- Mg2ZnO3, (001) film, around 9 Å thick, {110} surface in the parent cubic setting, substitutional Cd on the outermost Mg sites: DFT (LDA) EA 4.65 eV
- chalcopyrite copper indium selenide (I-42d), (110) face, 8.1 Å slab: DFT (r2SCAN) EA 4.26 eV; vs experimental value: CuInSe2 (chalcopyrite, I-42d): electron affinity = 4.7 eV
- CrOCl, sheet: DFT-PBEsol EA 4.88 eV
- alpha-SnS (Pnma), sheet, 5 layers: DFT (LDA) EA 3.86 eV; vs experimental value: SnS (Pnma): electron affinity = 3.65 eV (single crystal, 300 K, XPS and IPES)
- SnSi4C2Ge3 (Cm), (010) face, 3.6 Å slab: DFT-PBE EA 3.90 eV
- ordered Mg0.5Cd0.5Te (I-42d), (110) face, 11.4 Å slab: DFT (LDA) EA 3.97 eV
- Pt2SeSTe2, sheet: DFT-PBEsol (remark: doubtful) EA 4.95 eV
- HfTiO4 (Pc), (010) surface, 10.0 Å film: DFT-PBE EA 4.20 eV
- Mg3SSe2 (P3m1), (11-20) face, 8.3 Å slab: DFT-PBE EA 3.40 eV
- AgF2 (silver difluoride) (P2_1/c), sheet, 2-layer: PBE+D3(BJ) EA 7.04 eV
- AsSbBrCl2I3, sheet: PBE0@PBE (remark: doubtful) EA 3.30 eV
- HfZrO4 (Pmmn), (100) surface, 3.6 Å film: DFT (r2SCAN) EA 2.23 eV